{"compound": "a-InGaZnO4 at a low density of 5.24 g/cm³", "system": "O atom (bonded to 1 In and 2 Ga at 1.82 to 2.07 Å), defect-free, quenched sample 5", "method": "DFT (r2SCAN)", "remark": "such values missed their lab check; a learned potential made the glass", "quadrupole coupling C_Q of ¹⁷O [MHz]": 5.79, "field-gradient asymmetry η": 0.32}